Simulation summary

According to DFT-HSE06, a defect pair of an aluminum-site vacancy and hydrogen at an interstitial site (V<sub>Al</sub>–H<sub>i</sub>) in α-Al<sub>2</sub>O<sub>3</sub> (charge -1, spin 1/2, about C1 symmetry, nucleus: H with 1 O at 0.98 Å, part of the defect, 2.49 Å from the atom with the most spin) has a principal ¹H hyperfine value (smallest in size) of -4.79 MHz, a principal ¹H hyperfine value (middle in size) of -5.43 MHz and a principal ¹H hyperfine value (largest in size) of 9.68 MHz.